β-Ga₂O₃(001)/Ti interface; r2SCAN with HSE06 band edges (remark: this method failed its lab check); E_c − E_F at the interface -0.03 eV; E_F − E_v at the interface 4.22 eV
4H-SiC(000-1)/Zr₆FeAl₂ interface; r2SCAN with HSE06 band edges (remark: this method failed its lab check); E_c − E_F at the interface 2.42 eV; E_F − E_v at the interface 0.71 eV
AlGaAs₂(100) [zincblende (110)]/cubic CdS(110); r2SCAN+rVV10; reversible work per unit area to separate the interface into two free surfaces 1.64 J m⁻²; minimum distance across the interface 2.31 angstrom; dipole at the interface 0.09 eV
R-3m Bi(01-12) on R-3m LiRhO2(10-14); r2SCAN+rVV10 (remark: this method failed a lab check: work of separation); work per unit area to separate the interface into two free surfaces 0.99 J m⁻²
AlGaN₂(0001)/ZrRu interface; r²SCAN; interfacial energy 1.72 J m⁻²
F-43m GaP(110) on Fd-3m Si(110); r2SCAN+rVV10 with HSE06 band edges; VBO (GaP relative to Si) -0.39 eV [experiment: the interface of Si with GaP: valence band offset = 0.8 eV (in size, (110) face, amorphous or crystalline Si on GaP(110), photoemission)]
GeSe(001)/CaS(100); r2SCAN+rVV10 with HSE06 band edges; VBO (GeSe relative to CaS) 0.81 eV; CBO (GeSe relative to CaS) -1.25 eV
amorphous Y₀.₈Hf₀.₂O₀.₉₇N₀.₄₂/GaN insulator-semiconductor interface; dielectric-dependent PBE0 (remark: a learned potential made the glass); computed energy gap of the insulator 3.953 eV
BeO(11-20)/BaTiF₆(11-20); r2SCAN+rVV10; work per unit area to separate the interface into two free surfaces 0.43 J m⁻²; minimum interfacial distance 1.65 angstrom; interfacial dipole energy 0.71 eV
Ag₂O(110)/AgCl(110); r2SCAN+rVV10 with HSE06 band edges; VBO (Ag₂O relative to AgCl) 0.76 eV; CBO (Ag₂O relative to AgCl) -0.56 eV
Cmcm VB(010) on P63/mmc MoTe2(0001); r2SCAN+rVV10 with HSE06 band edges (remark: this method failed a lab check: a barrier's change between two metals on one substrate); E_c − E_F at the interface 0.34 eV; E_F − E_v at the interface 0.87 eV
ZrVSi on β-Ga2O3(100); r²SCAN; interfacial energy -1.39 J m⁻²